{"formula": "Hf2Ta3Ir", "sg": "No. 194", "xc": "DFT (r2SCAN)", "mean atomic volume [Å³/atom]": 19.0}
{"formula": "BaIrAl2", "sg": "No. 160", "xc": "DFT (r2SCAN)", "ΔH_f [eV atom⁻¹]": -0.63}
{"formula": "V14WFe", "sg": "No. 65", "xc": "DFT (r2SCAN)", "saturation magnetisation μ_0M_s [T]": 0.11, "degree of spin polarisation at the Fermi energy [%]": -7}
{"formula": "K3MoCl6", "sg": "No. 14", "xc": "r2SCAN+U+rVV10", "VB1–VB2 splitting in the spin channel of the VBM [eV]": 0.00}
{"formula": "BaAu4Zn2", "sg": "I4/mmm", "xc": "DFT (r2SCAN)", "mean atomic volume [Å³/atom]": 20.1}
{"formula": "Gd2RhAl3", "sg": "No. 194", "xc": "DFT (r2SCAN)", "⟨q_Bader⟩(Gd) [e]": 1.24, "⟨q_Bader⟩(Rh) [e]": -2.96, "⟨q_Bader⟩(Al) [e]": 0.16}
{"formula": "Sc3Ga2", "sg": "No. 127", "xc": "DFT (r2SCAN)", "spectral width of the hyperbolic regime [eV]": 0.00, "average imaginary part of the interband relative permittivity (800–2500 nm)": 44}
{"formula": "Li2OsO4", "sg": "No. 2", "xc": "r2SCAN shifted to the HSE06 gap", "n(0)": 2.39, "clamped-ion dielectric permittivity ε(∞)": 5.70, "optical constant n at 589 nm": 3.02, "long-wavelength Δn": 0.461, "birefringence (λ = 589 nm)": 1.408, "direct-transition absorption onset at α = 1 × 10⁴ cm⁻¹ [eV]": 1.98}